Calculated properties

Cs₃BiBr₆ (cesium hexabromobismuthate(III)) (P2₁/c) by HSE06 -> computed least direct gap 4.48 eV
YNiSb2 (P4/nmm) by r2SCAN -> volume 22 Å³/atom
GaZn₂LiO₄ (Pmn2₁) by r2SCAN -> mean electron effective mass 0.31 m_e
Sr₄OI₆ (P6₃mc) by HSE06 -> computed band gap 4.8 eV
Cd3Se2Br2 (Pmc21) by r²SCAN+D4 -> energy above competing phases 36 meV/atom
HfNbReRu (F-43m) by r2SCAN -> volume 17 Å³/atom
PtBaLi₂ (Pmmn) by r2SCAN -> formation energy -0.5 eV/atom
BiBa₂ (I4/mmm) by phonons alone in r²SCAN, at 300 K -> mean free path of electrons at 300 K in r2SCAN 6.4 nm